Simulation summary

## trigonal Sr3OSe2 (P-3m1, no. 164)
mBEEF results
computed band gap Eg: 2.90 eV

## trigonal RbNaCdF6 (P312, no. 149)
DFT (PBEsol) results
remark: doubtful: a missing or small moment may come from starting with too little spin, or none; without LO-TO splitting
maximum zone-center phonon frequency (no LO-TO splitting): 446 cm^-1

## orthorhombic Ca2ZnAsSb (Cmc21, no. 36)
DFT-LDA results
ΔHf: -0.94 eV/atom

## cubic RbVN2 (Fd-3m, no. 227)
PET-OMAD-S (machine-learned potential) results
shear modulus (VRH average): 35.67 GPa
Hill-averaged Young's modulus: 96.59 GPa
elastic tensor component C11: 138.3 GPa
elastic tensor component C12: 96.03 GPa
elastic tensor component C44: 50.68 GPa
Poisson's ratio (Voigt–Reuss–Hill average): 0.354

## monoclinic Zn2Cd3S3Te2 (C2, no. 5)
DD-r²SCANH+SOC results
computed band gap Eg: 2.15 eV

## cubic Sr6ZrO8 (Fm-3m, no. 225), +3% [111] uniaxial strain
vdW-DF3-opt2 results
computed smallest direct gap: 3.636 eV

## tetragonal K2HgSiSe4 (I-42m, no. 121), +1.2% [001] uniaxial strain
DFT (r2SCAN) results
remark: without LO-TO splitting
maximum zone-center phonon frequency (no LO-TO splitting): 396 cm^-1

## monoclinic GaAl3As2PSb (Pm, no. 6)
DFT (PBEsol) results
volume: 23.7 A^3/atom

## hcp MoH
r²SCAN+SOC results
DOS near EF (about ±0.4 eV): 0.451 states/eV per atom

## tetragonal Ti2WIn (P4/mmm, no. 123)
PET-OMat-S (machine-learned potential) results
remark: without LO-TO splitting
maximum zone-center phonon frequency (no LO-TO splitting): 283 cm^-1

## monoclinic ZnCu2SnTe3Se (Cm, no. 8)
DFT (r2SCAN) results
volume: 27.2 A^3/atom

## tetragonal ordered PtS0.5Se0.5 (P-4m2, no. 115)
DFT (r2SCAN) results
remark: without LO-TO splitting
maximum zone-center phonon frequency (no LO-TO splitting): 427 cm^-1